Computed values

DFT-HSE06 run on tetragonal Pt₆AgIn (P4/mmm, tetragonal) finished: density of states N(E) averaged over approximately EF ± 0.4 eV = 0.656 states/eV per atom
r2SCAN+SOC run on tetragonal Pd₁₂CuSn₃ (P4/mmm, tetragonal), Bi_Sn (site 1 of 2), 1 in 6 (remark: doubtful: it includes the strain energy of another functional's geometry) finished: energy of substitution = 1.2 eV
MACE-MPA-0 (machine-learned potential) run on hexagonal Mg₂FeGa₃(10-10) (P6₃/mmc, hexagonal), 13.5 Å film finished: surface formation energy = 0.7 J m-2
DFT (LDA) run on orthorhombic YScInN₃ (Pmmn, orthorhombic) (remark: doubtful: it includes the strain energy of another functional's geometry) finished: ΔEf = -1.5 eV atom⁻¹
DFT-HSE06 run on δ′-Ti₂N, Rh_Ti, 1 in 20 finished: energy of substitution = 2.1 eV
r2SCAN+rVV10 run on VZnPt7 (Imm2) finished: density of states N(E) averaged over approximately EF ± 0.4 eV = 0.698 states/eV per atom, mixing energy relative to VZn₈ and VPt₈ in the I4/mmm structure = -120.0 meV/atom
DFT-r2SCAN run on monoclinic ordered BaSrZn₀.₅Hg₀.₅Bi₂ (Cm, monoclinic) finished: volume per atom = 37 Å³ per atom
DFT-PBEsol run on tetragonal CaCo₂As₂(100) (P4/nmm, tetragonal), 4.0 Å film finished: nearest-neighbor distance averaged over all atoms = 2.387 angstrom, film thickness measured between the outermost atomic centers = 2.977 angstrom, min. internuclear distance = 2.261 angstrom
DFT-HSE06 run on SrLaPd2As2 (Imm2) finished: ΔEf = -1.3 eV atom⁻¹
HSE12s run on tetragonal SrNiSi (P4/nmm, tetragonal), Niᵢ⁰, 24-atom cell finished: density of states N(E) averaged over approximately EF ± 0.4 eV = 0.486 states/eV per atom
DFT (LDA) run on Y2CoNi3Ga4 (P-4m2), neutral Ga vacancy (site 1 of 3), 30-atom cell, from the pure elements (remark: doubtful: it includes the strain energy of another functional's geometry) finished: formation energy = 2.2 eV
DFT-r2SCAN run on GaAl2PSb2 (P3m1), In substituting for Al (next to 4 Sb), 1 in 18 finished: energy of substitution = 0.3 eV
DFT-PBEsol run on orthorhombic TiTaNi₂Si₄ (Pmm2, orthorhombic) finished: volume per atom = 13 Å³ per atom
DFT-r2SCAN run on tetragonal Ca₃Pd₂(101) (P4/mbm, tetragonal), 14.5 Å film finished: nearest-neighbor distance averaged over all atoms = 2.878 angstrom, film thickness measured between the outermost atomic centers = 13.75 angstrom, min. internuclear distance = 2.734 angstrom
DFT-PBEsol run on hexagonal Hf₃IrAu₂Al₃ (P-62m, hexagonal) finished: ΔEf = -0.8 eV atom⁻¹
DFT-r2SCAN run on monoclinic Au₆Sn₂Bi (C2/c, monoclinic), Mn_Bi, 1 in 4 finished: a-axis lattice constant = 11.69 angstrom, unit-cell edge length b = 9.230 angstrom, c-axis lattice parameter = 7.854 angstrom, mean dopant-site bond length (CN = 10) = 2.933 angstrom, relative change in volume per atom = -0.793 %
DFT-PBEsol run on Y3Sc3RhPbSi (P-6) finished: ΔEf = -0.6 eV atom⁻¹
MS-PBEl run on monoclinic Sc₄GaTe₂Se (P2/m, monoclinic), Teᵢ⁰, 32-atom cell, from the pure elements (remark: doubtful: it includes the strain energy of another functional's geometry) finished: formation energy = 2.1 eV
SevenNet-0 (machine-learned potential) run on cubic Ba₂Au (Fd-3m, cubic) finished: volume per atom = 54 Å³ per atom
DFT-HSE06 run on λ-MnO₂, Cr_Mn, 1 in 8 (remark: not the ground state) finished: calculated widest DOS gap near the Fermi level EF = 2.140 eV, calculated E_LUMO − E_HOMO = 2.140 eV, net spin magnetization integrated over the cell = 23 μB, maximum local spin moment = 3.043 μB [experimental value: undoped MnO2 (β): band gap = 0.26 eV (thermal gap from intrinsic conduction, intrinsic conductivity vs temperature)]
DFT-r2SCAN run on tetragonal YRh₂Zn₄(100) (P4₂/mnm, tetragonal), 11.0 Å film finished: vacuum work function = 4.1 eV
DFT-HSE06 run on Mg4IrCu2 (R-3m), (0001) surface, 7.0 Å film finished: vacuum work function = 3.3 eV
DFT-r2SCAN run on orthorhombic SrGa₂Te₄ (Cccm, orthorhombic), La_Sr, 25% La finished: a-axis lattice constant = 6.787 angstrom, unit-cell edge length b = 11.69 angstrom, c-axis lattice parameter = 11.75 angstrom, mean dopant-site bond length (CN = 8) = 3.407 angstrom, relative change in volume per atom = -1.404 %
N12 run on tetragonal CoNi₂Zn (I4/mmm, tetragonal), Ir_Co, 1 in 8 finished: density of states N(E) averaged over approximately EF ± 0.4 eV = 1.152 states/eV per atom, spin polarization ratio near the Fermi energy = -48.28 %, net spin magnetization integrated over the cell = 14.7 μB, maximum local spin moment = 1.379 μB
DFT-HSE06 run on orthorhombic VRuCoPt (Pmmm, orthorhombic), Ru_V⁰, 32-atom cell, from the pure elements (remark: doubtful: it includes the strain energy of another functional's geometry) finished: formation energy = 2.6 eV
rev-vdW-DF2 run on famatinite Cu3SbS4 (I-42m), Zr substituting for Sb, 1 in 4 finished: density of states N(E) averaged over approximately EF ± 0.4 eV = 0.405 states/eV per atom
DFT-HSE06 run on tetragonal Sc₅CN₄ (I4/m, tetragonal) finished: density of states N(E) averaged over approximately EF ± 0.2 eV = 0.200 states/eV per atom
mBEEF run on tetragonal CuSO₄ (P-42c, tetragonal) finished: density of states N(E) averaged over approximately EF ± 0.4 eV = 0.153 states/eV per atom, spin polarization ratio near the Fermi energy = -62.84 %, maximum local spin moment = 0.732 μB [experimental value: CuSO4 (CuSO4 type, Pnma): ordered moment = 0.8 μB (for Cu, neutron diffraction)]
TM run on Rb2VF4 (I4/mmm), Cs substituting for Rb, 1 in 8 (remark: doubtful: it includes the strain energy of another functional's geometry) finished: energy of substitution = -2.8 eV
DFT-HSE06 run on Pd₂AsTe, (11-20)-oriented slab, about 8 Å thick finished: vacuum work function = 4.9 eV
DFT-HSE06 run on rhombohedral BiGaO₃ (R-3, rhombohedral), N_O, 1 in 24 (remark: doubtful: it relaxed to a cell whose proportions differ from the given one's by over 8%) finished: energy of substitution = 4.7 eV
DFT-PBEsol run on hexagonal Ti₄CrAlN₂(11-20) (P-6m2, hexagonal), 5.9 Å film (remark: doubtful) finished: vacuum work function = 3.3 eV